| crystal | space group | case | theory | remark | result |
|---|---|---|---|---|---|
| Mg9Zn2GaSe12 | Cm | - | HSEsol | - | calculated band gap with spin-orbit coupling 1.24 eV; density 3.75 g/cm³; energy above competing phases 75 meV/atom |
| NbNi2Si2 | I4/mmm | - | r2SCAN | - | net moment 0.0 μB per atom |
| phosphorus heptasulfide | P2_1/c | point defect Cl_S | the study of a defect in HSE06 (with r2SCAN+rVV10's lattice and size correction) | - | defect's acceptor level by HSE06, above the valence-band top 1.95 eV; defect's deepest level by HSE06, from the nearer band edge 1.48 eV; dopant donor level below the conduction-band bottom, by HSE06 1.48 eV |
| (4 0 1)-oriented Zr5Pt2In4 surface | Pbam | - | r2SCAN | - | work function 4.0 eV |
| Lu2Zr11C12 | P-3 | - | r2SCAN | the magnetic order is undecided | net moment 0.0 μB per atom |
| olivine-type CaYGaO4 | - | - | HSE06 | - | calculated band gap 5.4 eV |
| Al2SiCN2 | Cmc2_1 | - | HSE06 | - | calculated band gap 4.5 eV |
| SmUN2 | R-3m | - | r2SCAN | - | volume 15 Å³ per atom |
| Ca4Ni4MnO3(PO4)(P2O7)3 | P1 | - | r2SCAN+U | - | energy of formation -2.5 eV per atom |
| wurtzite BAs | P63mc | - | r2SCANh | - | energy of formation -0.1 eV per atom |
| SrMgSbCl | P4/nmm | - | r2SCAN+rVV10 | - | density 4.03 g/cm³; energy above competing phases 41 meV/atom; cohesive energy 3.61 eV/atom |
| Cs2MgSnSe2S2 | P2_12_12 | - | PBEsol, with faces that a learned potential relaxed and DFT didn't | - | formation energy of a 5 nm particle, from slabs that a learned potential relaxed and DFT didn't -0.918 eV per atom |